Simulation summary

* (10-10)-oriented trigonal SiAl2 surface in P-3m1, 7.4 Å film: PBE mean nearest-neighbour distance 2.683 angstrom, film thickness (nucleus to nucleus) 6.502 angstrom, minimum distance between any two atoms 2.635 angstrom
* SnSeS, (110)-oriented slab, about 8 Å thick ({100} on the underlying cubic axes), with O for the outermost S: PBEsol mean nearest-neighbour distance 2.407 angstrom, distance between the outermost atomic planes 6.271 angstrom, nearest-neighbor distance between a substituted site and the rest of the film 2.044 angstrom
* In2GaAl3N6 in P31m, (10-10) surface, 9.9 Å film: PBE mean nearest-neighbour distance 1.918 angstrom, film thickness (nucleus to nucleus) 8.313 angstrom, minimum distance between any two atoms 1.818 angstrom
* WGeSi, (010)-oriented slab, about 8 Å thick ({001} on the underlying tetragonal axes), with C for the outermost Ge: PBE mean nearest-neighbour distance 2.304 angstrom, distance between the outermost atomic planes 6.674 angstrom, nearest-neighbor distance between a substituted site and the rest of the film 1.909 angstrom
* HfTiO4 in Pmn21, (100) surface, 5.8 Å film: PBEsol mean nearest-neighbour distance 1.834 angstrom, film thickness (nucleus to nucleus) 5.150 angstrom, minimum distance between any two atoms 1.799 angstrom
* (11-20)-oriented rhombohedral GaAlO3 surface in R3c, 7.3 Å film: LDA mean nearest-neighbour distance 1.834 angstrom, film thickness (nucleus to nucleus) 6.764 angstrom, minimum distance between any two atoms 1.744 angstrom
* TiMo2 in P21/m, (010) surface, 11.0 Å film: PBEsol mean nearest-neighbour distance 2.618 angstrom, film thickness (nucleus to nucleus) 8.813 angstrom, minimum distance between any two atoms 2.571 angstrom
* (010)-oriented monoclinic ordered Zr0.5Ti0.5O2 surface in P2_1/m, 5.4 Å film: PBEsol mean nearest-neighbour distance 1.862 angstrom, film thickness (nucleus to nucleus) 4.952 angstrom, minimum distance between any two atoms 1.790 angstrom
* Zr4C3N in R-3m, (11-20) surface, 5.0 Å film: PBE mean nearest-neighbour distance 2.268 angstrom, film thickness (nucleus to nucleus) 3.256 angstrom, minimum distance between any two atoms 2.243 angstrom
* (11-20)-oriented rhombohedral AlBN2 surface in R3m, 8.6 Å film: PBE mean nearest-neighbour distance 1.598 angstrom, film thickness (nucleus to nucleus) 7.468 angstrom, minimum distance between any two atoms 1.464 angstrom
* Al5PAs4 in R3m, (11-20) surface, 4.0 Å film: PBE mean nearest-neighbour distance 2.385 angstrom, film thickness (nucleus to nucleus) 2.538 angstrom, minimum distance between any two atoms 2.304 angstrom
* monoclinic ordered Hf0.5Ti0.5S2 in P2/m, 2D sheet, 2 layers: PBE+D3(BJ) mean nearest-neighbour distance 2.448 angstrom, distance between the outermost atomic planes 8.597 angstrom, average spacing between adjacent layers 5.672 angstrom
* trigonal SnSTe in P3m1, 2D sheet, 2 layers: r2SCAN+D3(BJ) mean nearest-neighbour distance 2.727 angstrom, distance between the outermost atomic planes 9.289 angstrom, average spacing between adjacent layers 5.918 angstrom
* Ta2NbN3 in P-62m, (10-10) surface, 17.7 Å film: PBE mean nearest-neighbour distance 2.192 angstrom, film thickness (nucleus to nucleus) 16.06 angstrom, minimum distance between any two atoms 2.046 angstrom
* (10-10)-oriented trigonal NbW2 surface in P-3m1, 7.8 Å film: PBEsol mean nearest-neighbour distance 2.589 angstrom, film thickness (nucleus to nucleus) 6.107 angstrom, minimum distance between any two atoms 2.546 angstrom
* monoclinic ordered TiS1.5Se0.5 in Cm, 2D sheet, 1 layer: PBE+D3(BJ) mean nearest-neighbour distance 2.426 angstrom, distance between the outermost atomic planes 3.167 angstrom, lattice parameter along the a axis 3.339 angstrom, b lattice parameter 5.783 angstrom
* (100)-oriented orthorhombic manganese monoarsenide surface in Pnma, 8.1 Å film: PBEsol mean nearest-neighbour distance 2.410 angstrom, film thickness (nucleus to nucleus) 8.028 angstrom, minimum distance between any two atoms 2.372 angstrom
* (010)-oriented monoclinic HfSnO4 surface in P2_1/m, 5.2 Å film: PBEsol mean nearest-neighbour distance 2.018 angstrom, film thickness (nucleus to nucleus) 4.361 angstrom, minimum distance between any two atoms 1.957 angstrom
* BeSnP2, (110) film, about 10 Å thick (on the ordered crystal's own axes), with As for the outermost P: PBEsol mean nearest-neighbour distance 2.247 angstrom, distance between the outermost atomic planes 8.469 angstrom, nearest-neighbor distance between a substituted site and the rest of the film 2.184 angstrom
* trigonal HfSeTe in P3m1, 2D sheet, 1 layer: r2SCAN+D3(BJ) mean nearest-neighbour distance 2.738 angstrom, distance between the outermost atomic planes 3.281 angstrom, lattice parameter along the a axis 3.867 angstrom
* rhombohedral NbSSe in R3m, 2D sheet, 4 layers: PBE+D3(BJ) mean nearest-neighbour distance 2.506 angstrom, distance between the outermost atomic planes 21.41 angstrom, average spacing between adjacent layers 6.054 angstrom
* NiB in Cmcm, (001) surface, 7.5 Å film: PBE mean nearest-neighbour distance 1.934 angstrom, film thickness (nucleus to nucleus) 5.835 angstrom, minimum distance between any two atoms 1.777 angstrom
* (101)-oriented tetragonal Ir2ZnB2 surface in I4/mmm, 5.8 Å film: PBE mean nearest-neighbour distance 2.170 angstrom, film thickness (nucleus to nucleus) 5.139 angstrom, minimum distance between any two atoms 2.037 angstrom
* rhombohedral indium(II) telluride in R3m, 2D sheet, 3 layers: PBE+D3(BJ) mean nearest-neighbour distance 2.815 angstrom, distance between the outermost atomic planes 22.96 angstrom, average spacing between adjacent layers 8.688 angstrom
* (100)-oriented tetragonal ordered ZnS0.4Se0.4Te0.2 surface in I-4m2, 4.0 Å film: PBE mean nearest-neighbour distance 2.357 angstrom, film thickness (nucleus to nucleus) 3.390 angstrom, minimum distance between any two atoms 2.262 angstrom
* wurtzite ZnSe in P63mc, (10-10) surface, 6.9 Å film: PBEsol mean nearest-neighbour distance 2.369 angstrom, film thickness (nucleus to nucleus) 5.037 angstrom, minimum distance between any two atoms 2.329 angstrom
* (100)-oriented monoclinic TiNbCu2 surface in P2/m, 9.6 Å film: PBEsol mean nearest-neighbour distance 2.610 angstrom, film thickness (nucleus to nucleus) 7.700 angstrom, minimum distance between any two atoms 2.564 angstrom
* β-vanadia, 2D sheet, 1 layer: PBE+D3(BJ) mean nearest-neighbour distance 1.704 angstrom, distance between the outermost atomic planes 7.108 angstrom, lattice parameter along the a axis 3.549 angstrom, b lattice parameter 6.288 angstrom
* (10-10)-oriented trigonal HfNb2CN2 surface in P-3m1, 10.9 Å film: PBEsol mean nearest-neighbour distance 2.101 angstrom, film thickness (nucleus to nucleus) 9.546 angstrom, minimum distance between any two atoms 2.006 angstrom
* Al3As2Sb in P3m1, (11-20) surface, 10.3 Å film: r2SCAN mean nearest-neighbour distance 2.475 angstrom, film thickness (nucleus to nucleus) 9.260 angstrom, minimum distance between any two atoms 2.409 angstrom
* CdO in F-43m, (110) surface, 7.3 Å film: PBE mean nearest-neighbour distance 2.160 angstrom, film thickness (nucleus to nucleus) 5.506 angstrom, minimum distance between any two atoms 2.111 angstrom
* (11-20)-oriented trigonal FeCoPt surface in P3m1, 4.0 Å film: PBEsol mean nearest-neighbour distance 2.396 angstrom, film thickness (nucleus to nucleus) 2.689 angstrom, minimum distance between any two atoms 2.199 angstrom